[DFT-PBEsol] molybdenum segregated at the Ru(0001)∥TiN(001) coincidence interface, one impurity atom per 1.01 nm², near-coincidence match of 16:11 surface cells, in-plane rotation 4.3°, misfit accommodated by straining TiN 3.1% and -0.2% (remark: the same calculation in r2SCAN missed its lab check; an idealized interface, with no sites tried inside the TiN): Rice-Wang embrittlement energy per solute atom, signed negative for embrittlers and positive for cohesion enhancers, solute ending up on the Ru fracture surface = -0.07 eV
[DFT (r2SCAN)] Mo at the coincidence interface of Cu(111) with Ta-terminated WC-type TaN(0001), one solute atom per 0.66 nm², matched at 4:3 surface cells, rotated by 30°, TaN strained by -0.6% and -0.6% (remark: this method missed its lab check; an idealized interface, with no sites tried inside the TaN; the host has moments that may be an artifact; the conductor would break within itself first): Rice-Wang embrittlement energy per solute atom, signed negative for embrittlers and positive for cohesion enhancers, solute ending up on the Cu fracture surface = 1.14 eV, areal change in interface separation energy caused by the solute, solute left on the Cu surface = 0.27 J/m²
[DFT (r2SCAN)] Cu at the Σ9 (114)[1-10] symmetric tilt grain boundary in fcc Ir, one solute atom per 1.25 nm² (remark: only its sign was checked against measurements; the parted cell's thin grains changed as it relaxed): solute-induced change in the work of separation per solute atom in the Rice-Wang model, solute staying where cleavage leaves it (negative = embrittling) = -0.31 eV, change in work of separation per area, solute retained at the site exposed by cleavage = -0.04 J/m²
[DFT-PBEsol] Al3Sc(111)/O-terminated α-quartz SiO2(0001) coincidence interface with W substituted on Sc sites, one impurity atom per 0.87 nm², near-coincidence match of 3:4 surface cells, in-plane rotation 30°, misfit accommodated by straining SiO2 1.7% and 1.7% (remark: the same calculation in r2SCAN missed its lab check; an idealized interface, with no sites tried inside the SiO2; the partner has distorted; a lower structure may exist; the conductor would break within itself first; the fracture surfaces are metastable; the bare oxygen-rich face may have a lower form): Rice-Wang strengthening energy per solute atom (positive = strengthening, negative = embrittling), solute remaining on the Al3Sc surface = 0.14 eV
[DFT (r2SCAN)] Cu substituting for Al at the coincidence interface of NiAl(110) with Ru(0001), one solute atom per 0.93 nm², matched at 8:15 surface cells, rotated by 30°, Ru strained by -0.2% and -2.2% (remark: this method missed its lab check; an idealized interface, with no sites tried inside the Ru; the conductor would break within itself first): Rice-Wang strengthening energy per solute atom (positive = strengthening, negative = embrittling), solute remaining on the NiAl surface = 0.22 eV, change in interfacial work of separation ΔW_sep per area, solute on the NiAl side after fracture = 0.04 J/m²
[DFT (r2SCAN)] gallium at the commensurate interface between Cu(111) and the Ta-terminated (0001) surface of trigonal Ta2N, one impurity atom per 0.72 nm², near-coincidence match of 13:9 surface cells, in-plane rotation 13.9°, misfit accommodated by straining Ta2N -1.2% and -1.2% (remark: this method missed its lab check; an idealized interface, with no sites tried inside the Ta2N; the conductor would break within itself first): Rice-Wang embrittlement energy per solute atom, signed negative for embrittlers and positive for cohesion enhancers, solute ending up on the Cu fracture surface = -0.30 eV, areal change in interface separation energy caused by the solute, solute left on the Cu surface = -0.07 J/m²
[RPBE] manganese substituted on an W site at the coincidence interface of tetragonal WSi2(110) with Si-terminated 3C-polytype SiC(111), one impurity atom per 0.71 nm², near-coincidence match of 4:9 surface cells, in-plane rotation 0.2°, misfit accommodated by straining SiC -1.7% and -2.5% (remark: the same calculation in r2SCAN missed its lab check; an idealized interface, with no sites tried inside the SiC): Rice-Wang strengthening energy per solute atom (positive = strengthening, negative = embrittling), solute remaining on the WSi2 surface = -0.10 eV
[DFT (r2SCAN)] Mn at the Rh/TiN coincidence phase boundary with (111) planes facing each other and N-terminated TiN, one impurity atom per 1.00 nm², near-coincidence match of 16:13 surface cells, in-plane rotation 13.9°, misfit accommodated by straining TiN -0.4% and -0.4% (remark: this method missed its lab check; an idealized interface, with no sites tried inside the TiN; the host has moments that may be an artifact): Rice-Wang strengthening energy per solute atom (positive = strengthening, negative = embrittling), solute remaining on the TiN surface = -0.08 eV, change in interfacial work of separation ΔW_sep per area, solute on the TiN side after fracture = -0.01 J/m²
[RPBE] Al-site Sn at the symmetric tilt grain boundary with (112) boundary plane and [1-10] tilt axis in θ-CuAl2, 1 solute atom per 0.83 nm² (remark: not checked against measurements; the fracture surfaces are metastable): solute-induced change in the work of separation per solute atom in the Rice-Wang model, lowest-energy site on either fracture surface (negative = embrittling) = -1.12 eV
[DFT (r2SCAN)] Mo substituting for Si at the coincidence interface of C54 TiSi2(001) with Si-terminated 3C-SiC(111), one solute atom per 0.59 nm², matched at 3:7 surface cells, rotated by 10.7°, SiC strained by 1.6% and 1%, with a the shortest axis and c the longest (remark: this method missed its lab check; an idealized interface, with no sites tried inside the SiC; includes a transfer of charge that parted faces wouldn't have): Rice-Wang strengthening energy per solute atom (positive = strengthening, negative = embrittling), solute remaining on the SiC surface = 3.08 eV, change in interfacial work of separation ΔW_sep per area, solute on the SiC side after fracture = 0.84 J/m²
[DFT-PBEsol] F at the Ir(111)/TaN(0001) coincidence interface with N-terminated WC-type TaN, one impurity atom per 1.02 nm², near-coincidence match of 16:13 surface cells, in-plane rotation 13.9°, misfit accommodated by straining TaN 2.7% and 2.7% (remark: the same calculation in r2SCAN missed its lab check; an idealized interface, with no sites tried inside the TaN; the fracture surfaces are metastable): Rice-Wang embrittlement energy per solute atom, signed negative for embrittlers and positive for cohesion enhancers, solute ending up on the Ir fracture surface = -1.29 eV
[r2SCAN+rVV10] Co solute at the Rh(111)∥BLG coincidence-lattice interface, one solute atom in 0.81 nm², cells matched 13:16 at the surfaces, in-plane twist 13.9°, graphene strains -1.6% and -1.6% (remark: the same calculation in r2SCAN missed its lab check; an idealized interface, with no sites tried inside the graphene; the host has moments that may be an artifact): Rice-Wang embrittlement energy per solute atom, signed negative for embrittlers and positive for cohesion enhancers, solute ending up on the Rh fracture surface = 0.01 eV, areal change in interface separation energy caused by the solute, solute left on the Rh surface = 0.00 J/m²